DFT results

[HSE06] diamond cubic Si [Fd-3m], Nb on Si's site, charge 0, spin 1/2, about D2d symmetry, nucleus: Nb with 4 Si at 2.51 to 2.52 Å, part of the defect and with the most spin (remark: not checked against measurements): eQV_zz/h of the ⁹³Nb nucleus = -43.3 MHz, quadrupole asymmetry parameter = 0.00